Simulation summary

[r2SCAN] gadolinium lutetium oxide (GdLu3O6) (Ia-3, no. 206), (211)-oriented surface (remark: may be polar): surface energy per unit area = 1.9 J/m^2
[r²SCAN+rVV10] tolovkite (IrSSb), (100)-oriented surface: surface energy per unit area = 1.5 J/m^2
[r2SCAN] MgCu3 intermetallic (R-3m, no. 166), (01-15)-oriented surface: surface energy per unit area = 1.4 J/m^2
[r2SCAN] Fe5Sn7 intermetallic (I4mm, no. 107), (101)-oriented surface (remark: on the first side of (101), with the saddle 0.04 eV below the gas): ΔE‡_diss from NH3(g) (r²SCAN) = 0.00 eV
[r2SCAN] Al2FeN4Si (Pmn2_1, no. 31): mean atomic volume = 10 Å3/atom
[BEEF-vdW, on RPBE's structures] CoTe3 (Pnnm), (001) surface, slab: large: H adsorption energy (BEEF-vdW) = 0.19 eV, S adsorption energy (BEEF-vdW) = -0.13 eV, E_ads(H) − E_ads(S) (BEEF-vdW) = 0.32 eV
[r2SCAN] Zr2Fe3Ni intermetallic (Pmma, no. 51), (021)-oriented surface: surface energy per unit area = 2.3 J/m^2
[r2SCAN] Gd2O3 (P63mc): bulk modulus B0 = 128 GPa [experiment: Gd2O3 (cubic C-type, Ia-3): bulk modulus = 188 GPa (pressure derivative fixed at 4)]
[r2SCAN] barium iron hafnium oxide (Ba4Fe2Hf2O11) (P4/mmm, no. 123): mean atomic volume = 15 Å3/atom
[r2SCAN] hafnium titanium tin carbide (Hf2TiSn2C2) (R-3m, no. 166), (0001)-oriented surface: surface energy per unit area = 0.5 J/m^2
[r²SCAN+rVV10] Pt2Sn (P4/mmm): density ρ = 16.78 g cm⁻³, formation energy with respect to competing phases = 242 meV/atom, energy of cohesion = 5.47 eV per atom, density of states at the Fermi energy = 0.63 per eV per atom
[r2SCAN] CaMg2Pt intermetallic (Pnma, no. 62): total magnetic moment per atom = 0.0 μB per atom
[PBE0] Ca11Ga2Mg21Na2O36 (P-3m1, no. 164): density ρ = 3.68 g cm⁻³, formation energy with respect to competing phases = 98 meV/atom
[r2SCAN] CsCl-type MgRh, neutral rhodium vacancy (V_Rh): net moment change per monovacancy (ΔM_vac) = 0.00 μ_B
[r²SCAN+rVV10] (0001)-oriented Ge4KNi4Sc16Te16 surface (P-6m2, no. 187), non-spin-polarized: surface energy per unit area = 0.2 J/m^2
[r2SCAN] rubidium scandium oxide (RbScO2) (P6_3/mmc, no. 194): formation energy = -2.9 eV per atom